At the PBEsol level, In3Ga2As2Bi3 in R3m shows a shear modulus (Hill average) of 18.45 GPa, a Young's modulus (Hill average) of 48.63 GPa, an elastic constant C11 of 71.44 GPa, an elastic constant C12 of 34.61 GPa, an elastic constant C13 of 27.54 GPa and an elastic constant C33 of 77.97 GPa.

According to PET-OMAD-S (machine-learned potential), Al₄BSb₅ in R3m has a shear modulus (Hill average) of 28.98 GPa, a Young's modulus (Hill average) of 73.98 GPa, an elastic constant C11 of 93.42 GPa, an elastic constant C12 of 32.65 GPa, an elastic constant C13 of 32.79 GPa and an elastic constant C33 of 114.5 GPa.

According to MACE-MPA-0 (machine-learned potential), Ba2SrGa2 in P-3m1 has a shear modulus (Hill average) of 10.04 GPa, a Young's modulus (Hill average) of 24.65 GPa, an elastic constant C11 of 35.64 GPa, an elastic constant C12 of 15.13 GPa, an elastic constant C13 of 7.75 GPa and an elastic constant C33 of 16.53 GPa.

According to PET-MAD-S 1.6+D3(BJ) (machine-learned potential), AgK2Rb2F5 in C2/m (remark: doubtful: the cell is unstable against strain in DFT) has a shear modulus (Hill average) of 12.52 GPa, a Young's modulus (Hill average) of 33.89 GPa, a Poisson's ratio (Hill average) of 0.354, a longitudinal speed of sound in a polycrystal of 3.725 km/s, a transverse speed of sound in a polycrystal of 1.771 km/s and an elastic Debye temperature of 223.0 K.

At the PET-OMAD-S (machine-learned potential) level, SrCaLi2P2 in P-3m1 shows a shear modulus (Hill average) of 36.73 GPa, a Young's modulus (Hill average) of 87.45 GPa, an elastic constant C11 of 106.4 GPa, an elastic constant C12 of 22.61 GPa, an elastic constant C13 of 27.68 GPa and an elastic constant C33 of 64.38 GPa.

According to GFN1-xTB (tight binding), In₅N₄Sb in I4̄ has a shear modulus (Hill average) of 16.07 GPa, a Young's modulus (Hill average) of 44.45 GPa, an elastic constant C11 of 82.71 GPa, an elastic constant C12 of 50.70 GPa, an elastic constant C13 of 54.02 GPa and an elastic constant C33 of 90.52 GPa.

According to MACE-MPA-0 (machine-learned potential), K2SnH6 in Fm-3m has a shear modulus (Hill average) of 4.77 GPa, a Young's modulus (Hill average) of 12.73 GPa, an elastic constant C11 of 21.23 GPa, an elastic constant C12 of 8.65 GPa, an elastic constant C44 of 3.96 GPa and a Poisson's ratio (Hill average) of 0.335.

At the MACE-MPA-0 (machine-learned potential) level, Co₂Mo in Cmcm shows a shear modulus (Hill average) of 90.34 GPa, a Young's modulus (Hill average) of 238.5 GPa, a Poisson's ratio (Hill average) of 0.320, a longitudinal speed of sound in a polycrystal of 5.906 km/s, a transverse speed of sound in a polycrystal of 3.037 km/s and an elastic Debye temperature of 441.3 K.

According to SevenNet-l3i5 (machine-learned potential), MoTi₅N₆ in P3̄m1 has a shear modulus (Hill average) of 95.18 GPa, a Young's modulus (Hill average) of 256.9 GPa, an elastic constant C11 of 419.9 GPa, an elastic constant C12 of 220.0 GPa, an elastic constant C13 of 226.6 GPa and an elastic constant C33 of 373.7 GPa.

At the PBE0-1/3+SOC level, Pb₃BaF₈ in Pm3̄m shows a shear modulus (Hill average) of 25.19 GPa, a Young's modulus (Hill average) of 67.49 GPa, an elastic constant C11 of 108.0 GPa, an elastic constant C12 of 51.13 GPa, an elastic constant C44 of 23.23 GPa and a highest zone-centre vibration of the computed cell of 333.1 cm⁻¹.

At the MACE-MPA-0 (machine-learned potential) level, Hg₄STe₃ in C2/m shows a shear modulus (Hill average) of 13.18 GPa, a Young's modulus (Hill average) of 35.71 GPa, a Poisson's ratio (Hill average) of 0.355, a longitudinal speed of sound in a polycrystal of 2.541 km/s, a transverse speed of sound in a polycrystal of 1.205 km/s and an elastic Debye temperature of 133.2 K.

At the PET-MAD-S 1.6 (machine-learned potential) level, Zn₃STe₂ in Imm2 shows a shear modulus (Hill average) of 27.03 GPa, a Young's modulus (Hill average) of 69.40 GPa, a Poisson's ratio (Hill average) of 0.284, a longitudinal speed of sound in a polycrystal of 4.111 km/s, a transverse speed of sound in a polycrystal of 2.258 km/s and an elastic Debye temperature of 255.5 K.

At the PET-MAD-S 1.6 (machine-learned potential) level, Nb₂TaSi₂ in P4/mbm shows a shear modulus (Hill average) of 104.8 GPa, a Young's modulus (Hill average) of 261.6 GPa, an elastic constant C11 of 330.9 GPa, an elastic constant C12 of 112.8 GPa, an elastic constant C13 of 96.48 GPa and an elastic constant C33 of 287.7 GPa.

According to PET-OMAD-S (machine-learned potential), Sn₂Si₃C₄Ge in R3m has a shear modulus (Hill average) of 77.64 GPa, a Young's modulus (Hill average) of 195.6 GPa, an elastic constant C11 of 228.7 GPa, an elastic constant C12 of 86.19 GPa, an elastic constant C13 of 71.89 GPa and an elastic constant C33 of 308.9 GPa.

At the PET-OMAD-S (machine-learned potential) level, HgAgCuSiSeTe₃ in P1 shows a shear modulus (Hill average) of 16.38 GPa, a Young's modulus (Hill average) of 44.21 GPa, a Poisson's ratio (Hill average) of 0.349, a longitudinal speed of sound in a polycrystal of 3.299 km/s, a transverse speed of sound in a polycrystal of 1.588 km/s and an elastic Debye temperature of 176.0 K.

According to PET-OMAD-S+D3(BJ) (machine-learned potential), AgMgCsS₂ in Cmme has a shear modulus (Hill average) of 13.88 GPa, a Young's modulus (Hill average) of 35.80 GPa, a Poisson's ratio (Hill average) of 0.290, a longitudinal speed of sound in a polycrystal of 3.241 km/s, a transverse speed of sound in a polycrystal of 1.763 km/s and an elastic Debye temperature of 201.7 K.